Computed values

Task: estimate the DFT-r2SCAN result for monoclinic GaAlNP (Cm) ((001) biaxial strain, ε = +0.8%).
Answer: longest P–X distance (X = first-shell neighbor) 2.382 Å and lattice strain perpendicular to the (001) planes -0.672 %